Simulation summary

We ran r2SCAN+SOC on Mn₃Ni₁₂Ga (P4/mmm, No. 123) and found that its spin magnetisation is 1.14 T.
When Cs2Cu2PuO6 (C2/m) is calculated with r2SCAN+U, the calculated band gap with spin-orbit coupling is 0.00 eV.
When Ti₄Rh₇Ge₆ (Im3̄m, No. 229) is calculated with DFT-r2SCAN, the colour CIELAB (L*) is 78, the colour CIELAB (a*) is 1, the colour CIELAB (b*) is 0.00 and the colour CIELAB (C*) is 1.
We ran DFT-r2SCAN on TiWRh₆ (P6̄m2, No. 187) and found that its permittivity at 633 nm (ε1) is 18 and its permittivity at 633 nm (ε2) is 44.